| Crystal | Symmetry | Case | Theory | Remark | Formation energy with Fermi level in mid gap [eV] |
|---|---|---|---|---|---|
| Ga2AlN3 | Imm2 | N on Ga's site, in the growth that favours it most | r2SCAN with HSE06 band edges | - | 8.83 |
| NaCuTiS3 | Pnma | Na-site Ho, defect formation energy minimized over growth conditions | r2SCAN with HSE06 band edges | further charges may be stable | 0.61 |
| monoclinic Cu2CdSnSe3S | No. 8 | Sb(Sn), at the allowed chemical potentials that minimize its formation energy | r2SCAN with HSE06 band edges | - | 0.62 |
| rhombohedral Ba6SrZr(BO3)6 | No. 148 | Tb(Sr), at the allowed chemical potentials that minimize its formation energy | r2SCAN with HSE06 band edges | further charges may be stable | -1.07 |